Simulation summary

O on Se's site in free-standing monolayer WSe2 (2H) under 4% biaxial tension was studied in rev-vdW-DF2 (remark: not checked against measurements), where its uncharged-defect formation energy (μ from O₂ gas and solid Se) equals -1.25 eV.

Within r2SCAN+rVV10, Nb on W's site beside N on S's site in free-standing monolayer 2H-WS2 (remark: a lower bound, as the guest's own compounds aren't counted; not checked against measurements) is found to have an energy of formation of the uncharged defect in tungsten-rich conditions, with niobium referred to body-centred cubic Nb and nitrogen to gaseous N₂ of -0.59 eV and an energy of formation of the uncharged defect in sulfur-rich conditions, with niobium referred to body-centred cubic Nb and nitrogen to gaseous N₂ of -1.86 eV.

F on S's site beside a vacancy of S across the layer in free-standing monolayer 2H-MoS₂ was studied in rev-vdW-DF2 (remark: a lower bound, as the guest's own compounds aren't counted; not checked against measurements), where its neutral-state formation energy, Mo-rich, relative to F₂ gas for F equals -0.55 eV and its neutral-state formation energy, S-rich, relative to F₂ gas for F equals 2.13 eV.

Sb substitutional at the Mo site of freestanding single-layer 2H-MoTe₂ was studied in r2SCAN+rVV10 (remark: not checked against measurements), where its formation energy when neutral (from solid Sb and bcc Mo) equals 3.45 eV.

Within hybrid DFT (HSE06), Nb on Mo's site beside an adatom of H in free-standing monolayer 2H-MoSe2 (remark: the same atoms are lower as another defect; a lower bound, as the guest's own compounds aren't counted; not checked against measurements) is found to have an energy of formation of the uncharged defect in molybdenum-rich conditions, with niobium referred to body-centred cubic Nb and hydrogen to gaseous H₂ of -0.11 eV and an energy of formation of the uncharged defect in selenium-rich conditions, with niobium referred to body-centred cubic Nb and hydrogen to gaseous H₂ of -2.42 eV.